First-principles data

Rh5Cu3Be8 (Pm-3m) by r2SCAN meta-GGA -> formation energy -0.53 eV/atom